Simulation summary

## 21R hexagonal perovskite Ba7Ca2Mn5O20
r²SCAN+U results
Ba 5p orbital occupancy per atom: 5.9
centre of gravity of the occupied Ba 5p states with respect to the top of the valence band: -11.09 eV
Mn 3d orbital occupancy per atom: 4.8
centre of gravity of the occupied Mn 3d states with respect to the top of the valence band: -4.04 eV
O 2p orbital occupancy per atom: 5.1
centre of gravity of the occupied O 2p states with respect to the top of the valence band: -2.57 eV

## CaNb2O6 (C2/m)
r²SCAN results
Nb 4d orbital occupancy per atom: 2.5
centre of gravity of the occupied Nb 4d states with respect to the top of the valence band: -3.09 eV
O 2p orbital occupancy per atom: 4.9
centre of gravity of the occupied O 2p states with respect to the top of the valence band: -1.77 eV

## WFe3Pd12 (P4/mmm)
r²SCAN results
W 5d orbital occupancy per atom: 4.7
mean energy of the filled tungsten 5d states measured from the Fermi level: -3.68 eV
Fe 3d orbital occupancy per atom: 6.3
mean energy of the filled iron 3d states measured from the Fermi level: -4.21 eV
Pd 4d orbital occupancy per atom: 9.3
mean energy of the filled palladium 4d states measured from the Fermi level: -3.15 eV

## CaAuF4 (I4/mcm)
r²SCAN results
Au 5d orbital occupancy per atom: 9.2
centre of gravity of the occupied Au 5d states with respect to the top of the valence band: -2.49 eV
F 2p orbital occupancy per atom: 5.7
centre of gravity of the occupied F 2p states with respect to the top of the valence band: -4.06 eV

## Cu3VSeS3 (R3m)
r²SCAN results
S 3p orbital occupancy per atom: 4.7
centre of gravity of the occupied S 3p states with respect to the top of the valence band: -3.93 eV

## C16H15BrN2O2 (P21)
r²SCAN+rVV10 results
C 2p orbital occupancy per atom: 2.8
centre of gravity of the occupied C 2p states with respect to the top of the valence band: -5.18 eV
H 1s orbital occupancy per atom: 0.7
centre of gravity of the occupied H 1s states with respect to the top of the valence band: -5.88 eV
O 2p orbital occupancy per atom: 4.4
centre of gravity of the occupied O 2p states with respect to the top of the valence band: -4.85 eV

## CsK3Cu2As2 (Pm)
r²SCAN+rVV10 results
Cs 5p orbital occupancy per atom: 5.9
centre of gravity of the occupied Cs 5p states with respect to the top of the valence band: -9.58 eV
K 3p orbital occupancy per atom: 6.0
centre of gravity of the occupied K 3p states with respect to the top of the valence band: -14.97 eV
Cu 3d orbital occupancy per atom: 9.8
centre of gravity of the occupied Cu 3d states with respect to the top of the valence band: -2.00 eV

## C5H11O6P (P-1)
r²SCAN+rVV10 results
C 2p orbital occupancy per atom: 2.7
centre of gravity of the occupied C 2p states with respect to the top of the valence band: -5.02 eV
H 1s orbital occupancy per atom: 0.7
centre of gravity of the occupied H 1s states with respect to the top of the valence band: -5.27 eV
P 3p orbital occupancy per atom: 1.1
centre of gravity of the occupied P 3p states with respect to the top of the valence band: -6.23 eV

## RbK2MgBr5 (Immm)
r²SCAN+rVV10 results
Rb 4p orbital occupancy per atom: 6.0
centre of gravity of the occupied Rb 4p states with respect to the top of the valence band: -9.48 eV
K 3p orbital occupancy per atom: 6.0
centre of gravity of the occupied K 3p states with respect to the top of the valence band: -12.05 eV
Br 4p orbital occupancy per atom: 5.8
centre of gravity of the occupied Br 4p states with respect to the top of the valence band: -1.20 eV

## La4CoAg (C2/c)
r²SCAN results
La 5d orbital occupancy per atom: 2.3
mean energy of the filled lanthanum 5d states measured from the Fermi level: -1.33 eV
La 4f orbital occupancy per atom: 0.1
mean energy of the filled lanthanum 4f states measured from the Fermi level: -1.18 eV
Co 3d orbital occupancy per atom: 7.8
mean energy of the filled cobalt 3d states measured from the Fermi level: -1.83 eV

## Na3LiCuTeO6 (C2)
r²SCAN+U results
Cu 3d orbital occupancy per atom: 9.2
centre of gravity of the occupied Cu 3d states with respect to the top of the valence band: -3.22 eV
Te 5s orbital occupancy per atom: 0.7
centre of gravity of the occupied Te 5s states with respect to the top of the valence band: -9.31 eV
Te 5p orbital occupancy per atom: 1.3
centre of gravity of the occupied Te 5p states with respect to the top of the valence band: -5.35 eV

## WNiSi (Pnma)
r²SCAN results
W 5d orbital occupancy per atom: 5.2
mean energy of the filled tungsten 5d states measured from the Fermi level: -3.39 eV
Ni 3d orbital occupancy per atom: 8.9
mean energy of the filled nickel 3d states measured from the Fermi level: -2.86 eV
Si 3p orbital occupancy per atom: 3.0
mean energy of the filled silicon 3p states measured from the Fermi level: -5.00 eV

## CsRb2K3Cl6 (C2/m)
r²SCAN+rVV10 results
Cs 5p orbital occupancy per atom: 6.0
centre of gravity of the occupied Cs 5p states with respect to the top of the valence band: -5.77 eV
Rb 4p orbital occupancy per atom: 6.0
centre of gravity of the occupied Rb 4p states with respect to the top of the valence band: -8.29 eV
K 3p orbital occupancy per atom: 6.0
centre of gravity of the occupied K 3p states with respect to the top of the valence band: -10.84 eV

## TiRhAl (P-62m)
r²SCAN results
Ti 3d orbital occupancy per atom: 2.8
mean energy of the filled titanium 3d states measured from the Fermi level: -2.05 eV
Rh 4d orbital occupancy per atom: 8.3
mean energy of the filled rhodium 4d states measured from the Fermi level: -3.27 eV
Al 3p orbital occupancy per atom: 2.4
mean energy of the filled aluminum 3p states measured from the Fermi level: -3.19 eV

## Sr3Cu2IrO9 (P-3m1)
r²SCAN results
Cu 3d orbital occupancy per atom: 8.9
mean energy of the filled copper 3d states measured from the Fermi level: -3.67 eV
Ir 5d orbital occupancy per atom: 6.0
mean energy of the filled iridium 5d states measured from the Fermi level: -5.29 eV
O 2p orbital occupancy per atom: 5.1
mean energy of the filled oxygen 2p states measured from the Fermi level: -2.79 eV

## K3Na3ZnF8 (R-3m)
r²SCAN results
K 3p orbital occupancy per atom: 6.0
centre of gravity of the occupied K 3p states with respect to the top of the valence band: -10.62 eV
Zn 3d orbital occupancy per atom: 10
centre of gravity of the occupied Zn 3d states with respect to the top of the valence band: -2.62 eV
F 2p orbital occupancy per atom: 5.8
centre of gravity of the occupied F 2p states with respect to the top of the valence band: -1.54 eV

## TlYGeSe3 (P2_1/m)
r²SCAN+rVV10 results
Tl 6s orbital occupancy per atom: 1.9
centre of gravity of the occupied Tl 6s states with respect to the top of the valence band: -4.75 eV
Tl 6p orbital occupancy per atom: 0.9
Y 4d orbital occupancy per atom: 1.8
Ge 4s orbital occupancy per atom: 1.7
centre of gravity of the occupied Ge 4s states with respect to the top of the valence band: -7.40 eV

## Cu7In3 (P-1)
r²SCAN results
Cu 3d orbital occupancy per atom: 9.8
mean energy of the filled copper 3d states measured from the Fermi level: -3.22 eV
In 5s orbital occupancy per atom: 1.3
mean energy of the filled indium 5s states measured from the Fermi level: -6.16 eV
In 5p orbital occupancy per atom: 2.6
mean energy of the filled indium 5p states measured from the Fermi level: -3.71 eV

## SrLa2Te4 (Imma)
r²SCAN+rVV10 results
La 5d orbital occupancy per atom: 1.8
La 4f orbital occupancy per atom: 0.2
centre of gravity of the occupied La 4f states with respect to the top of the valence band: -0.89 eV
Te 5s orbital occupancy per atom: 1.8
centre of gravity of the occupied Te 5s states with respect to the top of the valence band: -9.86 eV
Te 5p orbital occupancy per atom: 4.8

## NaCdGaF6 (P-31c)
r²SCAN results
F 2p orbital occupancy per atom: 5.7
centre of gravity of the occupied F 2p states with respect to the top of the valence band: -1.38 eV

## BaCoNpO6 (P312)
r²SCAN+U results
Ba 5p orbital occupancy per atom: 5.9
centre of gravity of the occupied Ba 5p states with respect to the top of the valence band: -10.68 eV
Co 3d orbital occupancy per atom: 7.1
centre of gravity of the occupied Co 3d states with respect to the top of the valence band: -2.28 eV
Np 6d orbital occupancy per atom: 1.7
centre of gravity of the occupied Np 6d states with respect to the top of the valence band: -4.04 eV

## AgAl (P2_1/m)
r²SCAN results
Ag 4d orbital occupancy per atom: 9.7
mean energy of the filled silver 4d states measured from the Fermi level: -5.85 eV
Al 3p orbital occupancy per atom: 2.4
mean energy of the filled aluminum 3p states measured from the Fermi level: -3.97 eV

## K3Np(PO4)2 (P2_1/m)
r²SCAN+U results
P 3p orbital occupancy per atom: 1.0
centre of gravity of the occupied P 3p states with respect to the top of the valence band: -7.12 eV
O 2p orbital occupancy per atom: 5.0
centre of gravity of the occupied O 2p states with respect to the top of the valence band: -4.78 eV

## MgHfAu4 (C2/m)
r²SCAN results
Hf 5d orbital occupancy per atom: 3.2
mean energy of the filled hafnium 5d states measured from the Fermi level: -3.17 eV
Au 5d orbital occupancy per atom: 9.7
mean energy of the filled gold 5d states measured from the Fermi level: -4.97 eV